HNaO (space group P2_1/m, no. 11), (1 1 0) surface, terminated by H over NaO
functional: r²SCAN+rVV10
computed gap at face: 3.15 eV

IrBr2Cl (space group C2/m)
functional: r²SCAN+rVV10
computed layer band gap: 2.16 eV
computed layer least direct gap: 2.24 eV
computed layer band gap with spin-orbit coupling: 2.03 eV

Ga3NiRu2 (space group Cmmm, no. 65), (1 1 0) surface, terminated by half a layer of Ni over Ga
functional: r2SCAN
outer atoms move out from slab middle (Ni): -0.28 Å

BaFeO6Te (space group P312, no. 149)
functional: r²SCAN+U
net moment: 0.44 μB per atom

ClNbO8Pb2Se2 (space group P2_1, no. 4), missing O atom, 2a position with (x, y, z) = (0.33, 0.51, 0.76)
functional: DD-RSH-CAM
remark: further charges may be stable
transition level above valence band (+2/0): 2.92 eV
transition level below conduction band (+2/0): 1.73 eV

Al3C3Sc (space group P6_3/mmc, no. 194), missing C atom, 4f site at (1/3, 2/3, 0.09)
functional: HSE06
remark: further charges may be stable
transition level above valence band (+2/+1): 0.74 eV
transition level below conduction band (+2/+1): 0.00 eV
transition level above valence band (+1/0): 0.74 eV
transition level below conduction band (+1/0): 0.00 eV

CaGeO5Si (space group C2/c, no. 15), substitutional Al impurity at the Ge site
functional: r²SCAN with HSE06 band edges
remark: further charges may be stable
transition level above valence band (0/-1): 1.85 eV
transition level below conduction band (0/-1): 3.87 eV

Ba3O9Sb2Sr (space group P-1, no. 2), substitutional F impurity at the O site, site multiplicity 2, Wyckoff letter i, coordinates 0.42, 0.26, 0.57
functional: HSE06
transition level above valence band (+1/-1): 3.49 eV
transition level below conduction band (+1/-1): 1.64 eV

Ca2Ge2Sn (space group P4/mbm, no. 127), (2 0 1) surface, terminated by Ge over Ca
functional: r2SCAN
outer atoms move out from slab middle (Ge): -0.05 Å

sarabauite CaO10S6Sb10, missing Sb atom, 8f (0.23, 0.41, 0.13), growth conditions giving the lowest defect formation energy
functional: r²SCAN with HSE06 band edges
remark: The perfect crystal gains by a distortion that a defect or a carrier set off in another calculation, so it is probably unstable at 0 K, and these numbers are for the undistorted form
formation energy with Fermi level at valence band top (charge +3): -0.65 eV
formation energy with Fermi level at valence band top (charge +1): 0.32 eV
formation energy with Fermi level at valence band top (charge -1): 2.46 eV
formation energy with Fermi level at valence band top (charge -3): 5.07 eV

Ba2Cu3LiO6 (space group Fmmm, no. 69), (1 1 1) surface, terminated by half a layer of Cu over O, from the bulk band edges
functional: HSE06
electron affinity: 3.35 eV

spinel In2S4Zn, missing In atom
functional: r²SCAN with HSE06 band edges
remark: further charges may be stable
transition level above valence band (-1/-3): 1.54 eV
transition level below conduction band (-1/-3): 0.82 eV